AlCOSc (space group P6<sub>3</sub>mc, #186) | mBJ | computed band gap in mBJ 1.92 eV